Calculated properties

PBEsol ΔSCF on r2SCAN+rVV10 geometries gives a surface O atom (bonded to Si, and to Ta of the adsorbate; 0.3 Å below the adsorbate-free surface's top heavy atom) beside the adsorbed product of the step O-H* + TaCl5 → O-TaCl4* + HCl on hydroxylated α-cristobalite SiO2(101) (single silanols, 4.9 OH/nm²) (adsorbed at a surface density of 0.61 × 10¹⁴ per cm²) (remark: its lab check passed, but had no case like this; the product may have lower forms) an O 1s core-level binding energy (CLBE, from the surface's pre-adsorption vacuum level, aligned to one measured peak) of 537.44 eV and an EB(O 1s) − EB(substrate O 1s) of -0.50 eV.